1. BiInS2Te (space group P2_1/m, monoclinic), Ni atom occupying an In lattice site: r²SCAN+rVV10 with HSE06 band edges (remark: further charges may be stable) N_unpaired (q = +3) 0.00, N_unpaired (q = +1) 0.00, N_unpaired (q = -1) 2, N_unpaired (q = -2) 1
2. wurtzite-derived Mg2N3Sb (space group Cmc2_1, orthorhombic), O atom occupying a N lattice site, crystallographic site 8b, atomic coordinates (0.16, 0.17, 0.39): r²SCAN with HSE06 band edges (remark: further charges may be stable) N_unpaired (q = +1) 0.00, N_unpaired (q = 0) 1
3. Li3NbO4 (space group I-43m, cubic), Nb antisite on the Li site: r²SCAN with HSE06 band edges (remark: further charges may be stable) N_unpaired (q = +4) 0.00, N_unpaired (q = +3) 1, N_unpaired (q = +2) 0.00, N_unpaired (q = +1) 1, N_unpaired (q = -1) 1, N_unpaired (q = -2) 0.00
4. Al4Ba6O15Sc2 (space group P2/c, monoclinic), N atom occupying an O lattice site, crystallographic site 2e, x/a = 0, y/b = 0.72, z/c = 0.25: r²SCAN with HSE06 band edges (remark: further charges may be stable) N_unpaired (q = +3) 2, N_unpaired (q = +2) 1, N_unpaired (q = 0) 1, N_unpaired (q = -1) 0.00
5. Ba3Zr2O7 (space group I4/mmm), La on Ba's site, site 4e at 0 0 0.19: r²SCAN with HSE06 band edges (remark: further charges may be stable) N_unpaired (q = +1) 0.00, N_unpaired (q = 0) 1
6. CuAu-ordered CuInS2 (space group P-4m2, tetragonal), vanadium atom occupying a Cu lattice site: r²SCAN with HSE06 band edges (remark: further charges may be stable) N_unpaired (q = +2) 2, N_unpaired (q = +1) 3
7. chalcopyrite GaAlAs2 (space group I-42d), Ga vacancy: r²SCAN with HSE06 band edges N_unpaired (q = -1) 2, N_unpaired (q = -2) 1, N_unpaired (q = -3) 0.00
8. β-MgMoO4, Nb atom occupying a Mo lattice site, lattice site 4i, frac. coords [0.27, 0, 0.91]: r²SCAN with HSE06 band edges N_unpaired (q = +2) 1, N_unpaired (q = +1) 0.00, N_unpaired (q = 0) 1, N_unpaired (q = -1) 0.00